Computed values

crystal  system  theory  7th largest harmonic eigenfrequency of the guest with the host lattice fixed [1/cm]
system of one H2O molecule and an unsupported graphene layer with a naphthalene-like C10 unit cut out and each of the 8 rim atoms functionalized with one H  at the transition state for passing through  r²SCAN+rVV10  125